With DD-r2SCAN, we obtain for Be on Si's site next to P on C's site in 4H-SiC in P63mc (in its lowest form at each charge) (remark: not checked against measurements) a min eig(P$_{ij}$), elastic dipole tensor, q = -1, E$_F$ − E$_{VBM}$ = 0 (positive for expansion) of 11.7 eV, a median eigenvalue of P$_{ij}$ for q = -1 and E$_F$ = E$_v$ (positive = lattice expansion) of 12.8 eV and a maximum principal elastic dipole, charge -1, E$_F$ − E$_{VBM}$ = 0 (positive for expansion) of 16.9 eV.
Calculations on a 4-atom Mo nanocluster on the (101) face of α-cristobalite SiO$_2$ carrying 2.4 Me3SiO groups/nm² and 2.4 OH groups/nm² with r2SCAN+rVV10 (remark: this method missed its lab check; reactions weren't searched for, so a lower one may exist) yield a relative energy of the surface-bond-cleaving geometry versus the lowest-lying intact geometry of -2.67 eV.
Calculations on a defect pair of the N self-interstitial and Al at the Ga position in wurtzite gallium nitride in P6$_3$mc, No. 186 (charge +2, C1 symmetry, atom: the defect's N, with 1 N and 1 Al as neighbours) with DFT-r2SCAN yield an Einstein wavenumber ν̃_E in the stiffest direction with the remaining atoms held fixed of 1387 cm⁻¹, a second-highest vibrational wavenumber from the single-atom partial Hessian (all other atoms frozen) of 280 cm⁻¹ and an Einstein wavenumber along the softest principal axis (all other atoms fixed) of 207 cm⁻¹.
With r2SCAN+rVV10, we obtain for tungsten diselenide (WSe$_2$) in P6$_3$/mmc, No. 194 (2H, tensile loading ∥ [10-10], uniaxial stress state) a separation of the tungsten–selenium neighbours most extended by the load at 12.5% applied tensile strain of 2.653 Å, a separation of the tungsten–selenium neighbours most extended by the load at 15% applied tensile strain of 2.683 Å, a separation of the tungsten–selenium neighbours most extended by the load at 17.5% applied tensile strain of 2.716 Å, a separation of the tungsten–selenium neighbours most extended by the load at 20% applied tensile strain of 2.753 Å, a separation of the tungsten–selenium neighbours most extended by the load at 22.5% applied tensile strain of 2.794 Å and a separation of the tungsten–selenium neighbours most extended by the load at 25% applied tensile strain of 2.842 Å.
With r2SCAN-D4//ωB97X-D3(BJ), we obtain for gaseous NiCl2(py) (name: dichloro(pyridine)nickel) (remark: not checked against measurements; this method's vertical and adiabatic electronic energies are in an impossible order, so at least one is poor) a vertical ionisation energy (VIE) of 9.00 eV.
Calculations on a kink in the [1-11]-oriented step on the (110) surface of nickel monoaluminide (NiAl) in Pm-3m, No. 221 (kink on the unreconstructed (10 7 -2) vicinal surface (kink–kink distance 11.6 Å, terraces 8.5 Å wide), 0.5 Al atoms in excess of bulk and terrace stoichiometry, mean over Ni with coordination number 10 within 2.98 Å) with DFT-PBEsol yield an outward displacement from the bulk position normal to the vicinal surface of -0.12 Å, an average bond length change relative to bulk of -1.9 % and a centroid of the occupied d-projected DOS with respect to E$_F$ of -2.00 eV.
With r2SCAN on r2SCAN+rVV10 geometries, we obtain for intact adsorbed InMe3 on clean m-ZrO$_2$(-111) (areal coverage of 0.75 per square nanometer) a change in the vacuum energy level from the adsorbate-free to the adsorbate-covered surface of 0.03 eV.
With rev-vdW-DF2, we obtain for the band of the O-H stretch of OH bonded to Si (one mode per cell) at the reacting site after the step O-H* + Hf(NMe2)4 → O-Hf(NMe2)3* + HNMe2 on Si$_{0.5}$Ge$_{0.5}$(100) with OH on the Si atom and H on the Ge atom of every dimer, alternating sides along the row (in-plane cell area of 1.2 nm²) (remark: not checked against measurements; one random arrangement of the alloy; the product may have lower forms) a surface-normal component of the infrared intensity per cell of 5.7 km/mol.
Calculations on N-substituted ZnTe (F-43m, 1.56% N occupancy on the Te site, 2.8×10²⁰ cm⁻³) (ordered doping with neutral centers, lattice parameters constrained to undoped r2SCAN+rVV10 values, excluding spin-orbit coupling) with TASK on r2SCAN geometries (remark: not checked against measurements) yield a CBM-referenced L-valley energy of the dopant-free host of 0.262 eV.
Calculations on the reaction Ru(CH3)Cp(CO)2* → Ru(CH2)Cp(CO)2* + H* on Ru(0001) precovered with 10.1 O per nm² (in-plane cell area 1.59 nm²) with harmonic transition-state theory on RPBE//rev-vdW-DF2 (remark: any barrier to entering the layer is left out; may be too fast, as any rise to the separated fragments isn't counted) yield a decadic logarithm of the reactive sticking coefficient at 300 °C in the absence of blocking by the layer of -21.1.
With HSE06 ΔSCF on r2SCAN geometries, we obtain for a Zn atom (with a share of the trapped electrons; neighbours O at 1.93, 2.03 and 2.15 Å; nearest metal In at 2.60 Å; 1.76 Å from the defect) at an O vacancy (charge 0; the missing O was bonded to 1 In and 2 Zn; nearest metals In at 1.2 Å, Zn at 1.8 Å, Zn at 1.8 Å, In at 3.4 Å and Zn at 3.5 Å) in amorphous In-Zn oxide (In:Zn = 1:1) (remark: not checked against measurements; a learned potential made the glass) a core-electron binding energy shift ΔCEBE of Zn 2p from the Zn mean in the defect-free film of 0.26 eV.
With HSE06-D3(BJ)//r2SCAN+rVV10, we obtain for the reaction Zr(tfac)2* + F* + Htfac(g) → Zr(tfac)3* + HF(g) (tfac = trifluoroacetylacetonate) at a top Zr atom (originally bonded to 6 F; already out on the surface, 6.4 Å from its lattice site) on fluorinated m-ZrO$_2$(-111) with 18.0 F/nm² (on a reconstructed surface, cell area 1.33 nm²) (remark: not checked against measurements; crowded by its periodic images; includes a rearrangement of the surface; the surface has many rebuilt forms, and lower ones may exist; the surface is metastable, as it has a lower form) a reaction energy ΔE for taking up the ligand of 0.24 eV.